First-principles data

With PET-OMat-S (machine-learned potential), we obtain for HfSn2SSe5 (space group P3m1) (remark: doubtful: it includes the strain energy of another functional's geometry) a formation energy of -0.7 eV per atom.
Calculations on LaYRuPd (space group F-43m) with rVV10 yield a formation energy of -0.5 eV per atom.